Computed values

| Formula | Symmetry | System | Method | Remark | Result |
|---|---|---|---|---|---|
| HfSiO4 | I41/amd | Co on Hf's site, charge +1, spin 3, about C1 symmetry | PBEsol on HSE06 geometries | a lower, rearranged state exists; the ground state is unsure | net spin magnetization summed over all Co sites 3.07 electrons; net spin magnetization summed over all Hf sites -0.01 electrons; net spin magnetization summed over all O sites 2.92 electrons; net spin magnetization summed over all Si sites 0.02 electrons |
| otherwise clean GaAs(001)-β2(2×4) | - | reaction C2H5* + H* → C2H6(g) (recombinative desorption) at a threefold atom at the trench's edge and the dimer atom that it bears (Ga-C2H5 and As-H), 2.55 nm² cell | r2SCAN+rVV10 | this method missed its lab check on barriers; a higher saddle may lie on the way; the surface rearranged as it relaxed | activation energy 1.69 eV; reverse activation energy from the adsorbed products 1.92 eV |
| silicon carbide | P63mc, no. 186 | wurtzite, (10-10)[-12-10] shear, all other stress components relaxed | DFT-PBEsol | - | true shear stress at a shear strain of 21% 32.2 GPa; true shear stress at a shear strain of 24.5% 33.8 GPa; true shear stress at a shear strain of 26.2% 33.9 GPa; true shear stress at a shear strain of 28% 33.8 GPa; true shear stress at a shear strain of 31.5% 32.7 GPa |
| low-density amorphous InGaZnO4 (5.24 g/cm³) | - | O atom (bonded to 1 Ga and 3 Zn; 2.73 Å from the defect) at interstitial H (charge +1; as a hydroxyl; nearest metals Zn at 2.4 Å, Zn at 2.4 Å, Zn at 2.7 Å, In at 2.8 Å and Ga at 2.9 Å) | DFT (r2SCAN) | not checked against measurements; a learned potential made the glass; includes a lasting rearrangement of the glass; without the cell's charged background, about 0.2 eV higher per unit of positive charge; with the core hole its sign may differ | initial-state ΔBE(O 1s) vs. the O mean in the defect-free film 0.41 eV; ΔE_B(O 1s, initial state) with respect to the same site in the defect-free cell 0.13 eV |
| fcc-Ir Σ3 (112)/[1-10] STGB | - | 0 K tensile test normal to the GB at fixed cross section, bicrystal model with 32 sites, 2.7 Å smallest width and 13 Å GB spacing, plane waves up to 450 eV, elongation relative to the clean bicrystal, tension positive | RPBE | - | axial stress at an applied strain of 0% 0.3 GPa; axial stress at an applied strain of 3% 14.0 GPa; axial stress at an applied strain of 6% 22.7 GPa; axial stress at an applied strain of 9% 28.0 GPa; axial stress at an applied strain of 12% 32.1 GPa; axial stress at an applied strain of 12.75% 32.4 GPa |
| reaction Al(iPr-amd)(C2H5)2* → Al(iPr-amd)(C2H5)* + C2H5* on Al/Cu-terminated θ-CuAl2(101) | - | iPr-amd: N,N'-diisopropylacetamidinate | rev-vdW-DF2 | this method puts whole depositions too far uphill | surface reaction energy ΔE, each adsorbate in its own cell -0.55 eV |
| N3≡Ga• + SH near the polar-face Si3N4/GaN interface | - | interface 1 (Si3N4 on Ga-polar GaN(0001)), 0.6 Å into the GaN | HISS | one site in one model; the site was built around H, so may be tight; a lower structure may be missing; the passivant also bonds to other atoms; a nearby site is lower; a lower state of another sort isn't counted; its depth differs with its charge; not checked against measurements | binding energy relative to the gas-phase SH radical (positive when bound), Fermi energy at the VBM of GaN 1.08 eV |
| β-Si3N4(0001) surface with 6.0 NH2 and 6.0 NH groups per nm² | - | etch step (*N)SiF3 + HF(g) + HF(g) → *NH + HF(g) + SiF4(g) (HF breaking the last Si-N back bond, with a second HF as the proton's relay; once the site has reacted with 2 HF; the site also has a dative bond), cell area 1.50 nm² | RPBE//r2SCAN+rVV10 | r2SCAN+rVV10 missed its lab check on barriers; a higher saddle may lie on the way; a lower path may exist; other bonds change too; the reference surface relaxed to a lower form; the saddle covers only a later part of the step | E_a from the adsorbed state 2.12 eV |
| homogeneous gas-phase protolytic reaction between MoH3Cl2 and H2 producing MoH4Cl and HCl | - | - | collision-limit rate theory on ωB97M-V//ωB97X-D3(BJ) | this method missed its lab check on rates; no saddle was found, and the real rate may be far lower | log10 k_∞ at 100 °C (upper limit, k_∞ in cm³ molecule⁻¹ s⁻¹) -27.6; log10 k_∞ at 200 °C (upper limit, k_∞ in cm³ molecule⁻¹ s⁻¹) -23.4; log10 k_∞ at 300 °C (upper limit, k_∞ in cm³ molecule⁻¹ s⁻¹) -20.7; log10 k_∞ at 400 °C (upper limit, k_∞ in cm³ molecule⁻¹ s⁻¹) -18.8 |
| BiSbTe3 | P2/m, no. 10 | Zn substitutional on Bi (ZnBi), ordered alloy | DD-RSH-CAM | - | nearest-neighbor Zn-Te distance (charge state -1) 2.64 Å; distance of the Zn atom from the lattice site, charge -1 1.00 Å |
| an O vacancy near the interface of SiO2 on the polar faces of GaN | - | 6.1 Å into the amorphous SiO2 from interface 1, the Ga face, (0001), of GaN against SiO2, total charge +1, reaction: Si-H-Si → Si-Si + H on a nearby anion | HISS | one path at one site in one model; more than one step, with one saddle converged; not checked against measurements | forward barrier height 2.24 eV |
| ordered GeSe0.75S0.25 | P-1, no. 2 | interstitial N (N(i)), ordered alloy | r2SCAN+rVV10 with HSE06 band edges | a lower state may be missing; a charge may not be stable | transition level (-1/-3) above E_v 1.20 eV; transition level (-1/-3) below E_c 0.26 eV |